With DD-RSH-CAM, we obtain for aluminum-site yttrium in ordered In0.5Al0.5P (#115) a d_min(Y–P), q = 0 of 2.67 Å and a displacement of Y from the lattice site in charge state 0 of 0.01 Å.